Relaxed structures from a DFT study of SiH3SiHSiH3 adsorbed on Ni/Si-terminated NiSi(111) precovered with 1.9 Me-amd per nm²

They can include metastable forms and reference structures, such as a clean host or a free molecule. Learned potentials proposed many of the starting structures, and made any amorphous part.

A slab (C12H34N6Ni56Si67), relaxed in rev-vdW-DF2 with the first 68 atoms held:
175
Lattice="12.7812 0 0 -2.3901 12.0786 0 0 0 27.5" pbc="T T F"
Si 12.391 1.375 6
Si 5.402 4.395 6
Si 11.195 7.415 6
Si 4.207 10.434 6
Ni 7.761 0.351 6.214
Ni 0.773 3.371 6.214
Ni 6.566 6.391 6.214
Ni -0.422 9.41 6.214
Si 2.795 2.331 6.349
Si 8.588 5.351 6.349
Si 1.6 8.37 6.349
Si 7.393 11.39 6.349
Si 8.068 2.721 6.425
Si 1.08 5.741 6.425
Si 6.873 8.76 6.425
Si -0.115 11.78 6.425
Ni 10.09 1.681 6.56
Ni 3.102 4.701 6.56
Ni 8.895 7.721 6.56
Ni 1.907 10.74 6.56
Si 5.46 0.657 6.774
Si 11.253 3.677 6.774
Si 4.265 6.697 6.774
Si 10.058 9.716 6.774
Ni 4.741 2.824 7.511
Ni 10.534 5.844 7.511
Ni 3.546 8.863 7.511
Ni 9.339 11.883 7.511
Ni 1.213 1.257 7.78
Ni 7.007 4.277 7.78
Ni 0.018 7.296 7.78
Ni 5.811 10.316 7.78
Si 7.483 0.404 8.517
Si 0.494 3.424 8.517
Si 6.288 6.443 8.517
Si -0.701 9.463 8.517
Ni 8.646 2.4 8.731
Ni 1.658 5.42 8.731
Ni 7.451 8.439 8.731
Ni 0.463 11.459 8.731
Si 10.668 1.36 8.866
Si 3.16 1.75 8.942
Si 3.68 4.379 8.866
Si 8.953 4.77 8.942
Si 9.473 7.399 8.866
Si 1.965 7.789 8.942
Si 2.485 10.419 8.866
Si 7.758 10.809 8.942
Ni 5.182 0.71 9.077
Ni 10.975 3.73 9.077
Ni 3.987 6.749 9.077
Ni 9.78 9.769 9.077
Si 6.345 2.706 9.291
Si -0.643 5.725 9.291
Si 5.15 8.745 9.291
Si -1.838 11.765 9.291
Ni -0.167 1.853 10.028
Ni 5.627 4.873 10.028
Ni -1.362 7.892 10.028
Ni 4.432 10.912 10.028
Ni 9.087 0.286 10.296
Ni 2.099 3.305 10.296
Ni 7.892 6.325 10.296
Ni 0.903 9.345 10.296
Si 8.368 2.453 11.033
Si 1.38 5.472 11.033
Si 7.173 8.492 11.033
Si 0.185 11.512 11.033
Ni 2.533 7.481 11.241
Ni 8.348 10.51 11.237
Ni 3.702 1.437 11.254
Ni 9.503 4.458 11.271
Si 5.714 0.364 11.412
Si 11.535 3.398 11.413
Si 4.03 3.814 11.435
Si 4.565 6.43 11.389
Si 10.374 9.433 11.409
Si 11.024 0.803 11.457
Ni 6.016 2.72 11.503
Si 9.836 6.823 11.453
Si 2.828 9.859 11.481
Ni -0.925 5.764 11.598
Ni 4.863 8.792 11.606
Ni -2.147 11.789 11.554
Si 6.072 10.754 11.702
Si 0.243 7.766 11.764
Si 1.415 1.712 11.877
Si 7.205 4.742 11.864
Ni 7.623 0.893 12.611
Ni 0.692 3.908 12.613
Ni 6.506 6.932 12.58
Ni -0.473 9.962 12.578
Ni 2.943 5.36 12.816
Ni 8.769 8.411 12.801
Ni 9.899 2.321 12.861
Ni 1.809 11.434 12.945
Si 3.447 1.417 13.62
Ni 4.571 3.482 13.648
Si 2.188 7.413 13.611
Si 7.966 10.404 13.614
Ni 11.411 0.413 13.698
Si 6.672 2.638 13.702
Si 9.245 4.438 13.657
Ni 10.318 6.516 13.695
Ni 3.307 9.491 13.699
Ni 5.649 10.505 13.833
Si 11.855 2.801 13.939
Si 4.893 5.841 13.91
Ni -0.152 7.62 13.941
Si -1.746 11.446 13.874
Si -0.56 5.356 13.983
Si 5.161 8.296 13.998
Si 10.716 8.877 13.979
Si 3.803 11.791 14.075
Si 9.139 0.461 14.215
Ni 1.106 1.685 14.178
Si 2.359 3.644 14.232
Ni 6.959 4.847 14.184
Si 8.14 6.807 14.257
Si 1.104 9.598 14.268
N 6.288 0.356 15.844
H 2.743 5.905 15.862
H 8.828 9.023 15.94
H 1.844 12.048 15.898
N 8.629 0.765 15.97
N 2.171 3.91 16.015
N 7.771 7.22 15.992
H 10.679 1.063 16.205
N 1.154 1.847 16.182
N 6.827 5.136 16.156
H 0.039 0.091 16.387
C 7.401 0.67 16.533
H 5.381 3.649 16.453
C 5.003 0.396 16.555
C 2.641 5.14 16.642
C 8.089 8.519 16.579
H 7.195 9.166 16.633
Si 0.856 9.3 16.606
C 7.135 6.275 16.737
C 9.776 1.1 16.831
H 4.703 1.436 16.773
C 1.678 2.895 16.776
H 7.053 3.17 16.772
C 6.333 3.994 16.895
C 0.614 0.781 17.019
H 3.65 7.64 16.977
H 3.627 5.021 17.127
H -0.237 6.254 17.087
H 9.695 2.123 17.236
H 10.793 7.907 17.324
H 3.959 9.98 17.345
H 1.918 5.514 17.381
H 0.397 10.529 17.362
H 1.413 0.191 17.503
Si -0.536 7.644 17.546
Si 2.987 8.857 17.533
H 2.632 11.889 17.483
H 8.537 8.415 17.578
H 9.901 0.379 17.653
H -0.059 1.171 17.804
C 7.278 0.879 18.023
H 6.197 4.174 17.972
C 6.808 6.613 18.168
H 6.376 7.622 18.216
H 6.337 1.37 18.286
C 1.764 3.01 18.277
H 8.095 1.481 18.428
H 4.902 11.977 18.531
H 2.611 3.634 18.584
H 6.082 5.922 18.602
H 1.874 2.022 18.74
H 0.848 3.472 18.685
H 7.714 6.611 18.795
H -0.311 7.674 19.037
H 2.865 8.643 19.019

A slab (C12H34N6Ni56Si67), relaxed in rev-vdW-DF2 with the first 68 atoms held:
175
Lattice="12.7812 0 0 -2.3901 12.0786 0 0 0 27.5" pbc="T T F"
Si 12.391 1.375 6
Si 5.402 4.395 6
Si 11.195 7.415 6
Si 4.207 10.434 6
Ni 7.761 0.351 6.214
Ni 0.773 3.371 6.214
Ni 6.566 6.391 6.214
Ni -0.422 9.41 6.214
Si 2.795 2.331 6.349
Si 8.588 5.351 6.349
Si 1.6 8.37 6.349
Si 7.393 11.39 6.349
Si 8.068 2.721 6.425
Si 1.08 5.741 6.425
Si 6.873 8.76 6.425
Si -0.115 11.78 6.425
Ni 10.09 1.681 6.56
Ni 3.102 4.701 6.56
Ni 8.895 7.721 6.56
Ni 1.907 10.74 6.56
Si 5.46 0.657 6.774
Si 11.253 3.677 6.774
Si 4.265 6.697 6.774
Si 10.058 9.716 6.774
Ni 4.741 2.824 7.511
Ni 10.534 5.844 7.511
Ni 3.546 8.863 7.511
Ni 9.339 11.883 7.511
Ni 1.213 1.257 7.78
Ni 7.007 4.277 7.78
Ni 0.018 7.296 7.78
Ni 5.811 10.316 7.78
Si 7.483 0.404 8.517
Si 0.494 3.424 8.517
Si 6.288 6.443 8.517
Si -0.701 9.463 8.517
Ni 8.646 2.4 8.731
Ni 1.658 5.42 8.731
Ni 7.451 8.439 8.731
Ni 0.463 11.459 8.731
Si 10.668 1.36 8.866
Si 3.16 1.75 8.942
Si 3.68 4.379 8.866
Si 8.953 4.77 8.942
Si 9.473 7.399 8.866
Si 1.965 7.789 8.942
Si 2.485 10.419 8.866
Si 7.758 10.809 8.942
Ni 5.182 0.71 9.077
Ni 10.975 3.73 9.077
Ni 3.987 6.749 9.077
Ni 9.78 9.769 9.077
Si 6.345 2.706 9.291
Si -0.643 5.725 9.291
Si 5.15 8.745 9.291
Si -1.838 11.765 9.291
Ni -0.167 1.853 10.028
Ni 5.627 4.873 10.028
Ni -1.362 7.892 10.028
Ni 4.432 10.912 10.028
Ni 9.087 0.286 10.296
Ni 2.099 3.305 10.296
Ni 7.892 6.325 10.296
Ni 0.903 9.345 10.296
Si 8.368 2.453 11.033
Si 1.38 5.472 11.033
Si 7.173 8.492 11.033
Si 0.185 11.512 11.033
Ni 8.355 10.505 11.247
Ni 3.72 1.434 11.275
Ni 9.501 4.466 11.29
Ni 2.554 7.497 11.267
Si 5.723 0.357 11.411
Si 11.511 3.365 11.438
Si 4.041 3.8 11.446
Si 4.563 6.414 11.41
Si 9.827 6.828 11.436
Si 10.337 9.428 11.416
Si 11.046 0.766 11.506
Ni 6.035 2.718 11.527
Si 2.846 9.844 11.496
Ni -0.94 5.743 11.58
Ni 4.877 8.778 11.584
Ni -2.102 11.783 11.612
Si 0.271 7.732 11.724
Si 6.088 10.748 11.681
Si 1.436 1.724 11.752
Si 7.198 4.745 11.767
Ni 0.681 3.894 12.544
Ni 7.635 0.87 12.612
Ni -0.524 9.906 12.581
Ni 6.441 6.967 12.67
Ni 2.917 5.316 12.783
Ni 9.919 2.291 12.871
Ni 8.757 8.362 12.861
Ni 1.804 11.409 12.929
Si 3.346 1.361 13.671
Ni 4.497 3.412 13.669
Si 9.104 4.337 13.668
Ni 10.264 6.415 13.656
Si 2.23 7.372 13.656
Ni 3.349 9.424 13.745
Si 8.003 10.395 13.654
Ni 11.553 0.368 13.751
Si 6.546 2.49 13.789
Ni 5.665 10.543 13.791
Ni 1.036 1.693 13.924
Ni 6.784 4.691 13.946
Si 4.789 5.779 13.939
Ni -0.122 7.504 13.867
Si 11.865 2.794 14.023
Si -0.599 5.274 13.962
Si 10.709 8.699 14.026
Si -1.33 11.556 14.018
Si 3.803 11.762 14.087
Si 9.223 0.449 14.193
Si 8.071 6.629 14.219
Si 5.368 8.335 14.177
Si 1.087 9.594 14.204
Si 2.263 3.627 14.268
N 10.753 9.525 15.597
C -0.979 10.582 15.716
N 0.365 9.977 15.76
N 6.377 0.252 15.869
N 8.696 0.805 15.932
N 7.731 6.767 16.032
N 5.76 8.078 16.034
H 2.045 11.563 16.088
H 10.748 1.058 16.249
H 9.638 5.936 16.257
H 8.958 8.711 16.267
H 4.247 9.499 16.254
H 9.028 10.473 16.43
C 7.461 0.758 16.484
Si 1.971 4.476 16.464
H 2.072 5.983 16.483
C 9.629 9.542 16.512
C 5.123 0.147 16.631
H 4.632 1.129 16.728
C 6.66 7.307 16.654
C 9.806 1.298 16.765
H 1.598 8.628 16.793
H -2.148 12.047 16.83
H 1.993 0.21 16.878
H 9.773 2.394 16.884
C 8.729 6.065 16.861
C 4.753 8.747 16.875
C -1.186 11.522 16.901
C 0.678 9.209 16.962
H 11.566 4.538 17.184
H 8.378 5.065 17.165
H 3.986 8.041 17.238
H -0.13 8.491 17.202
H 5.072 3.921 17.293
H 9.956 9.431 17.561
H 2.9 11.799 17.631
Si 0.048 3.922 17.701
H 5.222 9.256 17.732
H 9.822 0.817 17.754
H -0.152 2.439 17.755
H 8.994 6.653 17.752
H 0.841 9.862 17.838
C 7.296 1.32 17.875
Si 3.708 3.829 17.912
H -1.14 11.003 17.873
H 6.271 1.659 18.047
H 7.963 2.177 18.027
C 6.481 7.014 18.123
H 3.541 2.419 18.4
H 6.865 6.019 18.372
H 5.425 7.045 18.407
H 7.543 0.569 18.644
H 7.02 7.748 18.746
H 0.21 4.386 19.122
H 3.726 4.698 19.139

A slab (C12H34N6Ni56Si67), relaxed in rev-vdW-DF2 with the first 68 atoms held:
175
Lattice="12.7812 0 0 -2.3901 12.0786 0 0 0 27.5" pbc="T T F"
Si 12.391 1.375 6
Si 5.402 4.395 6
Si 11.195 7.415 6
Si 4.207 10.434 6
Ni 7.761 0.351 6.214
Ni 0.773 3.371 6.214
Ni 6.566 6.391 6.214
Ni -0.422 9.41 6.214
Si 2.795 2.331 6.349
Si 8.588 5.351 6.349
Si 1.6 8.37 6.349
Si 7.393 11.39 6.349
Si 8.068 2.721 6.425
Si 1.08 5.741 6.425
Si 6.873 8.76 6.425
Si -0.115 11.78 6.425
Ni 10.09 1.681 6.56
Ni 3.102 4.701 6.56
Ni 8.895 7.721 6.56
Ni 1.907 10.74 6.56
Si 5.46 0.657 6.774
Si 11.253 3.677 6.774
Si 4.265 6.697 6.774
Si 10.058 9.716 6.774
Ni 4.741 2.824 7.511
Ni 10.534 5.844 7.511
Ni 3.546 8.863 7.511
Ni 9.339 11.883 7.511
Ni 1.213 1.257 7.78
Ni 7.007 4.277 7.78
Ni 0.018 7.296 7.78
Ni 5.811 10.316 7.78
Si 7.483 0.404 8.517
Si 0.494 3.424 8.517
Si 6.288 6.443 8.517
Si -0.701 9.463 8.517
Ni 8.646 2.4 8.731
Ni 1.658 5.42 8.731
Ni 7.451 8.439 8.731
Ni 0.463 11.459 8.731
Si 10.668 1.36 8.866
Si 3.16 1.75 8.942
Si 3.68 4.379 8.866
Si 8.953 4.77 8.942
Si 9.473 7.399 8.866
Si 1.965 7.789 8.942
Si 2.485 10.419 8.866
Si 7.758 10.809 8.942
Ni 5.182 0.71 9.077
Ni 10.975 3.73 9.077
Ni 3.987 6.749 9.077
Ni 9.78 9.769 9.077
Si 6.345 2.706 9.291
Si -0.643 5.725 9.291
Si 5.15 8.745 9.291
Si -1.838 11.765 9.291
Ni -0.167 1.853 10.028
Ni 5.627 4.873 10.028
Ni -1.362 7.892 10.028
Ni 4.432 10.912 10.028
Ni 9.087 0.286 10.296
Ni 2.099 3.305 10.296
Ni 7.892 6.325 10.296
Ni 0.903 9.345 10.296
Si 8.368 2.453 11.033
Si 1.38 5.472 11.033
Si 7.173 8.492 11.033
Si 0.185 11.512 11.033
Ni 2.528 7.468 11.231
Ni 8.347 10.511 11.236
Ni 3.702 1.44 11.252
Ni 9.504 4.461 11.276
Si 5.716 0.367 11.403
Si 11.534 3.394 11.413
Si 4.033 3.814 11.431
Si 4.568 6.432 11.389
Si 9.836 6.824 11.433
Si 10.368 9.437 11.395
Si 11.023 0.802 11.46
Ni 6.017 2.722 11.503
Si 2.83 9.851 11.483
Ni -2.15 11.792 11.55
Ni -0.924 5.761 11.583
Ni 4.863 8.79 11.616
Si 6.071 10.753 11.703
Si 0.236 7.78 11.829
Si 1.417 1.713 11.878
Si 7.204 4.741 11.87
Ni 7.625 0.889 12.608
Ni 0.694 3.912 12.61
Ni 6.506 6.932 12.584
Ni -0.478 9.969 12.559
Ni 2.95 5.359 12.809
Ni 8.768 8.406 12.794
Ni 9.896 2.313 12.86
Ni 1.812 11.443 12.934
Si 3.454 1.425 13.622
Ni 4.576 3.486 13.646
Si 2.211 7.403 13.6
Si 7.966 10.4 13.618
Ni 11.41 0.41 13.706
Si 6.672 2.629 13.702
Si 9.245 4.426 13.659
Ni 10.319 6.501 13.653
Ni 3.305 9.494 13.713
Ni 5.652 10.499 13.835
Si 11.854 2.802 13.938
Si 4.898 5.842 13.924
Si 10.711 8.877 13.946
Si -1.743 11.455 13.861
Si -0.554 5.358 13.956
Si 5.159 8.294 14.021
Ni -0.145 7.634 14.096
Si 3.809 11.791 14.065
Si 9.134 0.462 14.225
Ni 1.111 1.694 14.178
Si 2.363 3.653 14.227
Ni 6.959 4.837 14.197
Si 8.145 6.793 14.244
Si 1.116 9.603 14.225
N 6.285 0.3 15.844
H 2.712 5.938 15.878
H 8.855 9.012 15.892
H 1.869 11.85 15.917
N 8.607 0.807 15.969
N 2.186 3.925 16.007
N 7.854 7.179 15.995
H 10.624 1.305 16.179
N 1.178 1.858 16.18
N 6.894 5.096 16.183
H 5.961 3.243 16.33
Si 0.21 8.628 16.31
H 0.024 0.13 16.386
C 7.387 0.645 16.535
C 5.005 0.242 16.569
C 2.688 5.142 16.635
C 8.232 8.453 16.602
C 9.732 1.238 16.818
H 4.643 1.259 16.806
C 1.713 2.902 16.772
C 7.293 6.207 16.764
H 10.441 6.607 16.762
H 7.342 9.069 16.825
H -0.607 9.768 16.884
C 0.663 0.771 17.006
C 6.408 3.992 16.996
H 3.713 5.025 17.027
H 3.409 8.182 16.956
H -0.229 5.493 17.091
H 9.555 2.239 17.246
Si -0.95 6.794 17.278
H 1.475 0.134 17.402
H 2.027 5.471 17.447
H 8.824 8.309 17.519
H 2.686 11.725 17.488
H 9.948 0.516 17.622
H 7.235 3.518 17.554
H 5.634 4.297 17.722
Si 2.148 8.534 17.684
H 0.058 1.14 17.853
C 7.249 0.796 18.029
C 7.183 6.46 18.243
H 6.342 1.352 18.295
C 1.845 3.012 18.27
H 6.67 7.415 18.43
H 2.398 9.836 18.387
H 8.102 1.301 18.485
H 2.76 3.551 18.545
H 4.77 11.873 18.486
H 1.87 2.024 18.741
H 0.995 3.572 18.695
H 8.187 6.535 18.691
H 6.637 5.668 18.761
H -1.055 7.007 18.772
H 1.991 7.525 18.789

A slab (C12H34N6Ni56Si67), relaxed in rev-vdW-DF2 with the first 68 atoms held:
175
Lattice="12.7812 0 0 -2.3901 12.0786 0 0 0 27.5" pbc="T T F"
Si 12.391 1.375 6
Si 5.402 4.395 6
Si 11.195 7.415 6
Si 4.207 10.434 6
Ni 7.761 0.351 6.214
Ni 0.773 3.371 6.214
Ni 6.566 6.391 6.214
Ni -0.422 9.41 6.214
Si 2.795 2.331 6.349
Si 8.588 5.351 6.349
Si 1.6 8.37 6.349
Si 7.393 11.39 6.349
Si 8.068 2.721 6.425
Si 1.08 5.741 6.425
Si 6.873 8.76 6.425
Si -0.115 11.78 6.425
Ni 10.09 1.681 6.56
Ni 3.102 4.701 6.56
Ni 8.895 7.721 6.56
Ni 1.907 10.74 6.56
Si 5.46 0.657 6.774
Si 11.253 3.677 6.774
Si 4.265 6.697 6.774
Si 10.058 9.716 6.774
Ni 4.741 2.824 7.511
Ni 10.534 5.844 7.511
Ni 3.546 8.863 7.511
Ni 9.339 11.883 7.511
Ni 1.213 1.257 7.78
Ni 7.007 4.277 7.78
Ni 0.018 7.296 7.78
Ni 5.811 10.316 7.78
Si 7.483 0.404 8.517
Si 0.494 3.424 8.517
Si 6.288 6.443 8.517
Si -0.701 9.463 8.517
Ni 8.646 2.4 8.731
Ni 1.658 5.42 8.731
Ni 7.451 8.439 8.731
Ni 0.463 11.459 8.731
Si 10.668 1.36 8.866
Si 3.16 1.75 8.942
Si 3.68 4.379 8.866
Si 8.953 4.77 8.942
Si 9.473 7.399 8.866
Si 1.965 7.789 8.942
Si 2.485 10.419 8.866
Si 7.758 10.809 8.942
Ni 5.182 0.71 9.077
Ni 10.975 3.73 9.077
Ni 3.987 6.749 9.077
Ni 9.78 9.769 9.077
Si 6.345 2.706 9.291
Si -0.643 5.725 9.291
Si 5.15 8.745 9.291
Si -1.838 11.765 9.291
Ni -0.167 1.853 10.028
Ni 5.627 4.873 10.028
Ni -1.362 7.892 10.028
Ni 4.432 10.912 10.028
Ni 9.087 0.286 10.296
Ni 2.099 3.305 10.296
Ni 7.892 6.325 10.296
Ni 0.903 9.345 10.296
Si 8.368 2.453 11.033
Si 1.38 5.472 11.033
Si 7.173 8.492 11.033
Si 0.185 11.512 11.033
Ni 8.345 10.51 11.222
Ni 3.738 1.443 11.25
Ni 9.488 4.458 11.261
Ni 2.526 7.478 11.262
Si 5.742 0.365 11.416
Si 11.492 3.384 11.414
Si 4.544 6.408 11.413
Si 10.372 9.45 11.401
Si 11.014 0.806 11.501
Ni 6.016 2.722 11.508
Si 4.031 3.817 11.467
Ni -0.962 5.756 11.53
Si 9.825 6.831 11.451
Si 2.834 9.851 11.472
Ni 4.866 8.778 11.604
Ni -2.129 11.817 11.621
Si 1.468 1.695 11.707
Si 6.064 10.758 11.695
Si 0.235 7.759 11.764
Si 7.201 4.733 11.881
Ni 7.632 0.912 12.645
Ni 0.624 3.888 12.616
Ni 6.493 6.916 12.59
Ni -0.483 9.957 12.574
Ni 8.76 8.401 12.801
Ni 2.908 5.319 12.865
Ni 1.825 11.425 12.923
Ni 9.968 2.36 12.963
Si 3.367 1.34 13.639
Si 9.245 4.452 13.63
Si 2.174 7.401 13.647
Si 7.968 10.407 13.582
Si 6.569 2.615 13.726
Ni 4.441 3.425 13.716
Ni 10.347 6.509 13.695
Ni 3.308 9.475 13.69
Ni 11.415 0.413 13.759
Ni 1.028 1.434 13.834
Si -0.397 5.537 13.781
Ni 5.651 10.476 13.814
Si 4.867 5.806 13.94
Ni -0.141 7.729 13.955
Si 5.15 8.271 14.002
Si 10.692 8.871 13.983
Si -1.849 11.314 14.017
Si 11.964 2.719 14.099
Si 3.81 11.773 14.064
Si 9.164 0.442 14.23
Si 2.152 3.462 14.221
Ni 6.953 4.819 14.205
Si 8.145 6.784 14.248
Si 1.111 9.665 14.262
H 4.229 0.078 15.889
N 6.308 0.287 15.861
N 12.094 3.345 15.883
H 8.633 9.086 15.884
N 8.678 0.421 16.025
H 10.037 2.967 15.963
N 1.657 3.74 15.983
N 7.831 7.16 16.003
H 3.72 3.925 16.224
N 6.998 5.024 16.198
H 10.713 0.016 16.318
H 6.346 3.059 16.366
C 5.029 0.39 16.572
C 7.436 0.44 16.572
C 10.809 3.433 16.591
C 0.432 3.67 16.556
C 8.039 8.482 16.584
Si 0.769 9.417 16.59
H 10.518 4.488 16.744
H 7.075 8.999 16.74
C 2.817 4.028 16.844
C 7.336 6.156 16.776
C 9.809 0.148 16.933
H 4.816 1.431 16.872
H -0.109 6.368 16.906
H 3.236 7.385 16.87
C 6.612 3.892 17.029
H 2.793 5.061 17.227
H 10.733 7.783 17.163
H 3.979 9.659 17.215
Si -0.583 7.684 17.425
H 0.344 10.636 17.377
H 8.594 8.434 17.533
Si 2.847 8.707 17.459
H 7.249 11.303 17.509
H 2.608 11.817 17.456
H 9.998 0.975 17.632
H 10.835 2.913 17.559
H 2.891 3.318 17.683
H 7.441 3.562 17.682
H 5.734 4.11 17.664
C 0.333 3.916 18.041
C 7.326 0.6 18.068
H 6.44 1.182 18.341
H -0.619 4.378 18.314
C 7.211 6.402 18.256
H 1.128 4.573 18.403
H 6.575 7.282 18.439
H 8.202 1.1 18.489
H 0.414 2.954 18.58
H 4.842 11.69 18.553
H 8.197 6.616 18.699
H 6.775 5.55 18.782
H -0.414 7.643 18.926
H 2.769 8.507 18.951

A slab (C12H27N6Ni56Si64), relaxed in rev-vdW-DF2 with the first 68 atoms held:
165
Lattice="12.7812 0 0 -2.3901 12.0786 0 0 0 27.5" pbc="T T F"
Si 12.391 1.375 6
Si 5.402 4.395 6
Si 11.195 7.415 6
Si 4.207 10.434 6
Ni 7.761 0.351 6.214
Ni 0.773 3.371 6.214
Ni 6.566 6.391 6.214
Ni -0.422 9.41 6.214
Si 2.795 2.331 6.349
Si 8.588 5.351 6.349
Si 1.6 8.37 6.349
Si 7.393 11.39 6.349
Si 8.068 2.721 6.425
Si 1.08 5.741 6.425
Si 6.873 8.76 6.425
Si -0.115 11.78 6.425
Ni 10.09 1.681 6.56
Ni 3.102 4.701 6.56
Ni 8.895 7.721 6.56
Ni 1.907 10.74 6.56
Si 5.46 0.657 6.774
Si 11.253 3.677 6.774
Si 4.265 6.697 6.774
Si 10.058 9.716 6.774
Ni 4.741 2.824 7.511
Ni 10.534 5.844 7.511
Ni 3.546 8.863 7.511
Ni 9.339 11.883 7.511
Ni 1.213 1.257 7.78
Ni 7.007 4.277 7.78
Ni 0.018 7.296 7.78
Ni 5.811 10.316 7.78
Si 7.483 0.404 8.517
Si 0.494 3.424 8.517
Si 6.288 6.443 8.517
Si -0.701 9.463 8.517
Ni 8.646 2.4 8.731
Ni 1.658 5.42 8.731
Ni 7.451 8.439 8.731
Ni 0.463 11.459 8.731
Si 10.668 1.36 8.866
Si 3.16 1.75 8.942
Si 3.68 4.379 8.866
Si 8.953 4.77 8.942
Si 9.473 7.399 8.866
Si 1.965 7.789 8.942
Si 2.485 10.419 8.866
Si 7.758 10.809 8.942
Ni 5.182 0.71 9.077
Ni 10.975 3.73 9.077
Ni 3.987 6.749 9.077
Ni 9.78 9.769 9.077
Si 6.345 2.706 9.291
Si -0.643 5.725 9.291
Si 5.15 8.745 9.291
Si -1.838 11.765 9.291
Ni -0.167 1.853 10.028
Ni 5.627 4.873 10.028
Ni -1.362 7.892 10.028
Ni 4.432 10.912 10.028
Ni 9.087 0.286 10.296
Ni 2.099 3.305 10.296
Ni 7.892 6.325 10.296
Ni 0.903 9.345 10.296
Si 8.368 2.453 11.033
Si 1.38 5.472 11.033
Si 7.173 8.492 11.033
Si 0.185 11.512 11.033
Ni 3.721 1.413 11.223
Ni 8.357 10.504 11.246
Ni 9.499 4.466 11.284
Ni 2.552 7.497 11.275
Si 5.726 0.358 11.402
Si 11.506 3.367 11.423
Si 4.556 6.405 11.415
Si 9.825 6.831 11.435
Si 10.34 9.431 11.417
Si 11.047 0.763 11.508
Ni 6.033 2.72 11.517
Si 4.029 3.786 11.481
Si 2.851 9.841 11.491
Ni -0.943 5.745 11.58
Ni 4.878 8.776 11.587
Ni -2.1 11.785 11.611
Si 0.269 7.734 11.727
Si 6.091 10.746 11.68
Si 1.438 1.736 11.768
Si 7.196 4.743 11.767
Ni 0.677 3.895 12.524
Ni 7.632 0.874 12.609
Ni -0.523 9.914 12.586
Ni 6.443 6.967 12.663
Ni 2.907 5.308 12.827
Ni 9.92 2.29 12.87
Ni 8.76 8.366 12.864
Ni 1.806 11.404 12.912
Si 3.386 1.361 13.616
Ni 4.516 3.432 13.716
Si 9.104 4.342 13.66
Ni 10.264 6.42 13.655
Si 2.229 7.38 13.669
Ni 3.347 9.43 13.747
Si 8.003 10.398 13.654
Ni 11.549 0.377 13.759
Si 6.565 2.509 13.772
Ni 5.659 10.545 13.787
Ni 1.051 1.703 13.946
Ni 6.787 4.703 13.949
Ni -0.118 7.489 13.871
Si 11.866 2.794 14.015
Si -0.618 5.26 13.961
Si 4.799 5.803 13.954
Si 10.721 8.7 14.024
Si -1.338 11.566 14.026
Si 3.795 11.764 14.074
Si 9.216 0.445 14.189
Si 8.073 6.633 14.215
Si 5.357 8.331 14.177
Si 1.087 9.6 14.204
Si 2.286 3.562 14.273
N 10.77 9.518 15.599
C -0.976 10.589 15.719
N 6.342 0.314 15.843
N 0.377 10.007 15.762
N 8.676 0.81 15.925
N 7.738 6.771 16.032
N 5.804 8.135 16.035
H 1.984 11.7 16.07
H 9.605 5.849 16.24
H 4.361 9.629 16.244
H 10.729 0.963 16.28
H 8.998 8.668 16.279
H 9.024 10.43 16.43
C 7.429 0.821 16.454
C 9.649 9.516 16.517
C 5.072 0.298 16.584
H 4.609 1.302 16.605
C 6.698 7.36 16.658
C 9.792 1.267 16.771
H 1.641 8.692 16.797
H -2.172 12.027 16.838
H 1.963 0.227 16.882
H 9.816 2.367 16.86
C 8.716 6.038 16.858
C 4.856 8.881 16.879
C -1.198 11.521 16.907
C 0.71 9.254 16.967
H 8.318 5.064 17.191
H -0.082 8.522 17.218
H 4.071 8.226 17.295
H 9.981 9.419 17.566
H 2.818 12.009 17.612
H 9.027 6.632 17.729
H 5.374 9.404 17.698
H 9.759 0.811 17.772
C 7.243 1.463 17.808
H 0.866 9.917 17.837
H 6.254 1.929 17.879
H -1.141 11 17.878
H 7.995 2.24 17.98
C 6.546 7.117 18.141
H 6.875 6.106 18.403
H 5.506 7.227 18.457
H 7.327 0.726 18.624
H 7.156 7.827 18.726
